[PBE+D4] AlGaIn2O6 (R3, no. 146) (remark: doubtful: it includes the strain energy of another functional's geometry): formation energy = -2.07 eV atom⁻¹
[DFT-r2SCAN] Ni3CoFe2B6 (Amm2, no. 38) (remark: doubtful: it includes the strain energy of another functional's geometry): formation energy = -0.26 eV atom⁻¹
[DFT-PBEsol] Al8BC5 (R-3m): formation energy = -0.06 eV atom⁻¹
[MACE-MPA-0 (machine-learned potential)] TiCrHfN3 (P3m1, no. 156) (remark: not the ground state): formation energy = -1.34 eV atom⁻¹
[DFT (LDA)] TaLaO4 (P-4m2, no. 115): formation energy = -3.30 eV atom⁻¹
[DFT-PBE] FeMo (P4/mmm, no. 123): formation energy = 0.16 eV atom⁻¹
[DFT-PBEsol] VTaPtS6, 2D slab (remark: doubtful: it includes the strain energy of another functional's geometry): formation energy = -0.70 eV atom⁻¹
[DFT-PBEsol] AlGa5N2P4 (Cm, no. 8): formation energy = -0.35 eV atom⁻¹
[DFT-r2SCAN] Cr3Mo3Si2 (R32, no. 155): formation energy = -0.18 eV atom⁻¹
[MACE-MPA-0+D3(BJ) (machine-learned potential)] Ba2OCl2 (Cmmm, no. 65): formation energy = -2.67 eV atom⁻¹
[DFT-PBE] FePtErGe2 (P21/m, no. 11): formation energy = -0.64 eV atom⁻¹
[DFT-PBEsol] ZnMnTe2 (Cm, no. 8): formation energy = -0.15 eV atom⁻¹
[rev-vdW-DF2] Al3In3N4Sb2 (P3m1, no. 156): formation energy = -0.59 eV atom⁻¹
[DFT-PBEsol] cubic perovskite WLiO3 (Pm-3m, no. 221): formation energy = -2.10 eV atom⁻¹
[DFT (LDA)] MoW3S5Se3 (Pm, no. 6) (remark: doubtful: it includes the strain energy of another functional's geometry): formation energy = -0.92 eV atom⁻¹
[DFT-r2SCAN] GaAlO3 (R-3) (remark: doubtful: it includes the strain energy of another functional's geometry): formation energy = -2.72 eV atom⁻¹
[WC] CoNa2GeO4 (Pmn21, no. 31), spin-polarized, FM (remark: doubtful: it includes the strain energy of another functional's geometry): formation energy = -1.45 eV atom⁻¹
[PBE+U] Ti2NiP2O10 (P21/c, no. 14): formation energy = -2.90 eV atom⁻¹
[DFT (LDA)] GeBi2Sb2Te7 (P-3m1, no. 164) (remark: doubtful: it includes the strain energy of another functional's geometry): formation energy = -0.14 eV atom⁻¹
[DFT-r2SCAN] Bi2Y (Cmcm, no. 63): formation energy = -0.63 eV atom⁻¹
[DFT (LDA)] Sb6C5Se5 (Cm, no. 8): formation energy = 0.84 eV atom⁻¹
[MACE-MPA-0 (machine-learned potential)] CuSe (Pmmn, no. 59) (remark: doubtful: it includes the strain energy of another functional's geometry): formation energy = -0.04 eV atom⁻¹; vs measured: CuSe (α, P63/mmc): formation enthalpy = -39.5 kJ/mol (298.15 K, direct synthesis calorimetry)
[DFT-PBEsol] InBi2SbTe6, 2D slab: formation energy = -0.16 eV atom⁻¹
[PET-OMat-S (machine-learned potential)] TiNbCu4Al2 (Pmm2): formation energy = -0.14 eV atom⁻¹